When AsIr2O8P (Imm2) is calculated with PBEsol (remark: doubtful: the cell and its end members may not have kept one structure), the ΔH_mix relative to IrAsO4 (I41md) and IrPO4 (I41md) is 8.680 meV per atom.